disordered RuO2 layer on Ru(0001), with 3.8 OH per nm² (a model of ruthenium's native oxide) versus amorphous SiO2 with 4.1 OH per nm², initial uptake of HfCl4 after the inhibitor (dimethylamino)trimethylsilane (100 Pa; a full layer wherever it stays), precursor at 10 Pa by transition-state theory on optB88-vdW//r2SCAN+rVV10 (no better than guessing on published processes) (remark: r2SCAN+rVV10 missed its lab check on sticking probabilities; first steps on ideal surfaces, not a film's selectivity; one patch of a glass that a learned potential made; the slab has a lower form; this approach missed its lab check on selectivity; uptake on SiO2 may be too high; uptake on oxidised Ru is rough) → log10 of the uptake rate on oxidised Ru over that on SiO2 (150 °C) 0.1, log10 of the uptake rate on oxidised Ru over that on SiO2 (250 °C) 0.0